Calculated properties

| Formula | Method | Remark | Density of the insulating layer [g/cc] | Insulator's high-frequency relative permittivity ε_∞ |
|---|---|---|---|---|
| a-Si0.7Ti0.3O1.22N0.52 in contact with GaN | r²SCAN | a learned potential made the glass | 2.628 | 3.185 |
| a-Y2O3 in contact with InGaP2 | r²SCAN | a learned potential made the glass; this method failed its lab check | 4.997 | 3.810 |